Simulation summary

| compound | space group | method | result |
|---|---|---|---|
| MoFeRhPt | I-4m2 | r²SCAN | magnitude of the spin contribution to the molybdenum magnetic moment in the presence of SOC 0.56 μB; magnitude of the spin contribution to the iron magnetic moment in the presence of SOC 3.06 μB; total spin moment (SOC included) 2.49 μB per formula unit |
| Sc3HfAg2 | P4/mmm | r²SCAN | magnitude of the spin contribution to the hafnium magnetic moment in the presence of SOC 0.15 μB |